| Formula | Symmetry | System | Theory | Remark | Computed bandgap [eV] |
|---|---|---|---|---|---|
| NbSiV2 | Ama2 | - | HSE | - | 0.0 |
| HfNbRu3Ta | P4mm | - | HSE12 | - | 0.0 |
| Ga2In3N5 | Imm2 | - | DFT-LDA | doubtful: the gap is so narrow that the bands may be crossed or inverted | 0.1 |
| Al3Hf2Pt | Cmmm | on the lattice of Ti2PtAl3 | HSE | - | 0.0 |
| LuS4Ta | C2/c | +1.5% uniaxial strain along [001], other dimensions held | HSE | - | 1.3 |
| HgSc2Se2Te2 | C2 | on the lattice of HgGa2Se2Te2 | HSE | - | 1.7 |
| LaLiNaScTe4 | P2/m | - | DD-RSH-CAM | - | 1.8 |
| AuInGa2 | P4/mmm | - | rSCAN | - | 0.0 |
| CdF6K2 | Fm-3m | on the lattice of Rb2CdF6 | WC | doubtful: a missing or small moment may come from starting with too little spin, or none | 0.0 |
| Bi2NbTa | Pmm2 | -1% biaxial strain in the (010) plane | GGA-PBEsol | - | 0.0 |
| CoGe2I6 | C2/m | - | HSE | - | 2.0 |
| BeMg3SeTe3 | Pmm2 | - | PBEsol+D3 | - | 2.0 |
| BeCdSi2As4 | I-4 | - | TPSSh | - | 1.8 |
| As2Bi6La3Sb | C2/m | +1% biaxial strain in the (010) plane | HISS+SOC | - | 0.0 |
| AcBiRb2S4 | P2/m | at 4 GPa | r²SCAN | - | 2.3 |
| Ge2Si3Sn | I-4m2 | +2.4% uniaxial strain along [001], other dimensions held | HSE | - | 0.8 |
| ZrSnO4 | I41md | - | GGA-PBEsol | - | 2.2 |
| Cd2Mg3ZnTe6 | P1 | - | GW (G₀W₀@r2SCAN) | - | 2.8 |
| NbW3S2Se6 | P3m1 | - | r2SCAN+D3(BJ)+SOC | - | 0.0 |
| Ca2CrO6Sb | C2/m | - | HSE | - | 3.5 |
| PtCu2 | Cmcm | - | HSE03 | - | 0.0 |
| Cd2HgMg2S5 | R3m | - | GAM | - | 1.3 |
| GaS2 | P1 | - | HSE | doubtful | 2.2 |
| BeHg4S3Te2 | R3m | - | sX-LDA | - | 0.0 |
| Sc4Zr2In2ON | I4/mmm | - | vdW-DF2 | - | 0.0 |
| K2TiO3 | Imm2 | - | r²SCAN | - | 3.8 |
| H6LaNaRu | F-43m | +6.75% shear strain between [001] and [110] | LAK | - | 2.8 |
| Ba2CaSnS4 | P2/m | - | GGA-PBEsol | - | 1.3 |
| AgHg2Ga | R3m | - | optB88-vdW | - | 0.0 |
| Na4S3Se3Zr2 | Cm | - | GGA-PBEsol | - | 0.9 |
| ZrMnCo3Cu | R3m | - | AM05 | - | 0.0 |
| anti-CdI2-type Ti2O | P-3m1 | - | PBEsol+DMFT | - | 0.0 |